Simulation summary

In6BiSb2Te2Se in C2/m was studied in WC (remark: doubtful: it includes the strain energy of another functional's geometry), where its mixing enthalpy with respect to C2/m In6Sb3Te2Se and C2/m In6Bi3Te2Se equals -0.540 meV per atom.